DFT results

Li4AgI5 (I4/mmm) by vdW-DF-cx => hole mass (harmonic mean over directions) 0.426 m_e
Pb2LaNbO6 (C2/m), (010) biaxial strain, ε = -0.5% by DFT (PBE) (remark: doubtful) => hole mass (harmonic mean over directions) 0.882 m_e
GaZnInO4 (R3m), at 7.5 GPa by DFT (PBEsol) (remark: doubtful) => hole mass (harmonic mean over directions) 1.076 m_e
HgZn5Se6 (Pm) by DFT (PBEsol) => hole mass (harmonic mean over directions) 0.175 m_e
CdBeSSe (P3m1) by DFT (PBE) => hole mass (harmonic mean over directions) 0.366 m_e, shear modulus (Hill average) 22.94 GPa, Young's modulus (Hill average) 60.65 GPa, elastic constant C11 74.70 GPa, elastic constant C12 41.23 GPa
AlB5N6 (R32), (0001) biaxial strain, ε = +2% by revPBE+D3(BJ) => hole mass (harmonic mean over directions) 1.019 m_e
Au2PbS3 (Cc) by PBE+D3 => hole mass (harmonic mean over directions) 0.393 m_e
LiLaHfTiO6 (F-43m) by LAK (remark: doubtful) => hole mass (harmonic mean over directions) 1.450 m_e
PbSi2N4 (I-42d) by DFT-LDA => hole mass (harmonic mean over directions) 3.314 m_e
8H-ZnS, (10-10) plane strained biaxially by -1.5%, remaining dimensions unchanged by RPBE+D3 => hole mass (harmonic mean over directions) 0.426 m_e; vs experiment: unstrained ZnS (phase not stated): hole mass 0.59 m_e
NaPbI3 (Pm-3m) by WC => hole mass (harmonic mean over directions) 0.128 m_e
Ga2AlBAs4 (Pmm2) by DFT-LDA (remark: doubtful) => hole mass (harmonic mean over directions) 0.762 m_e
BaSrZr2O6 (Amm2), under +1.5% shear between [010] and [001] by optB86b-vdW (remark: doubtful) => hole mass (harmonic mean over directions) 1.412 m_e
BaAl2HfO6 (I-42m) by mBJ => hole mass (harmonic mean over directions) 1.240 m_e
Ba2TiSnO6 (P4/mmm), at 4 GPa by DFT (PBEsol) (remark: doubtful) => hole mass (harmonic mean over directions) 1.082 m_e
24R-SiC (R3m) by mBJ => hole mass (harmonic mean over directions) 0.619 m_e; vs experiment: SiC (α, hexagonal, P63mc): hole mass 1 m_e